- FePtPd2Ni4 (Pmmm): LDA N(E) within ~0.4 eV of EF 1.257 states/eV per atom, spin polarisation near the Fermi level -39.64 %, largest atomic spin magnetic moment 2.973 Bohr magnetons
- VW2TaS8 (P3m1), neutral S-site vacancy (site 2 of 8), cell size N_atoms = 36: LDA N(E) within ~0.4 eV of EF 0.345 states/eV per atom, largest atomic spin magnetic moment 0.003 Bohr magnetons
- Zr4ZnGa (I422): HSE06 N(E) within ~0.4 eV of EF 0.733 states/eV per atom
- NbCo4Pt (F-43m): HSE06 N(E) within ~0.4 eV of EF 0.572 states/eV per atom, spin polarisation near the Fermi level -65.76 %, largest atomic spin magnetic moment 2.138 Bohr magnetons
- Sc2InSe (R-3m), substitutional Sn on the In site, 1 of 7 replaced: r2SCAN N(E) within ~0.4 eV of EF 0.452 states/eV per atom
- Zr2NbPt9 (P4/mmm), neutral Nb-on-Zr antisite, cell size N_atoms = 24: LDA N(E) within ~0.4 eV of EF 0.836 states/eV per atom
- Pd3Au2Cu3 (Pmmm), substitutional Pt on the Pd site (site 2 of 3), 1 of 12 replaced: r2SCAN N(E) within ~0.4 eV of EF 0.468 states/eV per atom
- ZrPd3Ge2 (Pmc21): MS0 N(E) within ~0.4 eV of EF 0.533 states/eV per atom
- C15 NbCo2: LDA N(E) within ~0.4 eV of EF 1.550 states/eV per atom
- Nb3Ir (Pm-3n), substitutional Lu on the Nb site, doped with 8.33% lutetium: AM05 N(E) within ~0.4 eV of EF 0.699 states/eV per atom
- Sn6Ge14As (Cm), mid pair: vdW-DF-cx N(E) within ~0.4 eV of EF 0.221 states/eV per atom
- V2SnO6 (P-31m): AM05 N(E) within ~0.4 eV of EF 0.490 states/eV per atom, spin polarisation near the Fermi level 63.54 %, largest atomic spin magnetic moment 0.808 Bohr magnetons
- SrAg5 (F-43m), substitutional Zr on the Sr site, 1 of 4 replaced: LAK N(E) within ~0.4 eV of EF 0.441 states/eV per atom
- Pd3NiSe8 (C2/m): PBEsol N(E) within ~0.4 eV of EF 0.427 states/eV per atom
- mitrofanovite Pt3Te4, substitutional I on the Te site (site 1 of 2), 1 of 16 replaced: HSE06 N(E) within ~0.4 eV of EF 0.280 states/eV per atom
- SrHf14Si9 (Cm), two dopants in close proximity: PBEsol N(E) within ~0.4 eV of EF 0.523 states/eV per atom
- EuMg2Sb2 (P-3m1), substitutional As on the Sb site, doped with 8.33% arsenic: PBEsol N(E) within ~0.4 eV of EF 1.417 states/eV per atom, spin polarisation near the Fermi level 96.99 %, total spin magnetic moment of the cell 42 Bohr magnetons, largest atomic spin magnetic moment 6.875 Bohr magnetons
- Sc5SiTe5 (P-1), neutral Sc-on-Te antisite (site 1 of 3), cell size N_atoms = 33: r2SCAN N(E) within ~0.4 eV of EF 0.469 states/eV per atom
- Ag2CuSiS4 (I-4), neutral Ag-site vacancy (site 1 of 2), cell size N_atoms = 32: LDA (remark: doubtful: the average over energy may be far from the value at the Fermi level itself, and can even change the other way) N(E) within ~0.4 eV of EF 0.608 states/eV per atom
- TaNb2WS8 (Pmm2), substitutional As on the S site (next to 1 Nb and 2 Ta), 1 of 16 replaced: r2SCAN+rVV10 N(E) within ~0.4 eV of EF 0.519 states/eV per atom
- α-SnO: r2SCAN+rVV10 N(E) within ~0.4 eV of EF 0.042 states/eV per atom
- TaW4Si10 (I4/mmm), substitutional Ge on the Si site (site 5 of 5), doped with 10% germanium: PBEsol N(E) within ~0.4 eV of EF 0.183 states/eV per atom
- 2H-TaS2 (P63/mmc), Hf substituting for Ta, 12.5% Hf: r2SCAN+rVV10 (remark: doubtful: the cells may differ in a second way, such as a distortion that only some of them made, so their differences needn't come from the stated change) N(E) within ~0.4 eV of EF 0.515 states/eV per atom
- SrAg6As2 (P4/mmm), neutral As-site vacancy, cell size N_atoms = 36: optB88-vdW N(E) within ~0.4 eV of EF 0.301 states/eV per atom
- Sc5In4Ga (P4/mmm), neutral Sc-on-Ga antisite, cell size N_atoms = 40: r2SCAN+SOC N(E) within ~0.4 eV of EF 0.847 states/eV per atom
- SrCaMg8Ge6 (I4/mmm): rev-vdW-DF2 N(E) within ~0.4 eV of EF 0.178 states/eV per atom
- SnGePbSi5 (Cm), neutral Sn-on-Si antisite (site 3 of 3), cell size N_atoms = 32: r2SCAN N(E) within ~0.4 eV of EF 0.061 states/eV per atom
- PtB (Fmmm): r2SCAN N(E) within ~0.4 eV of EF 0.110 states/eV per atom
- Hf6GeAs2 (P31m), neutral Ge-on-As antisite, 27-atom cell: PBEsol N(E) within ~0.4 eV of EF 0.367 states/eV per atom
- Ni3Cu2Al3 (P-1): r2SCAN N(E) within ~0.4 eV of EF 0.424 states/eV per atom
- Mg2InGa (P4/mmm): AM05 N(E) within ~0.4 eV of EF 0.374 states/eV per atom
- W2Ni5Pt (Fmmm), two dopants in close proximity: HSE06 N(E) within ~0.4 eV of EF 0.300 states/eV per atom